First-principles data

| formula | system | method | remark | adsorption energy before reaction (negative if bound) [eV] | reaction energy (from the separated reactants to the product) [eV] |
|---|---|---|---|---|---|
| otherwise H-covered Si(001)-2×1 | reaction GeH3CH3(g) → GeH2CH3* + H* (dissociative adsorption) at the two atoms of one dimer (bare Si and bare Si), 2.36 nm² cell | RPBE//r2SCAN+rVV10 | not checked against measurements | -0.03 | -1.84 |
| amorphous SiO₂ presenting 1.4 free OH per nm² | ligand transfer O* + CCl4 → O-CCl3* + Cl*, which hands Cl to a top Si atom (originally bonded to 4 O), 1.45 nm² cell | rev-vdW-DF2//r2SCAN+rVV10 | not checked against measurements; one patch of a glass that a learned potential made; the site is in a strained three-membered ring; the surface is metastable, as it has a lower form | -0.48 | -1.40 |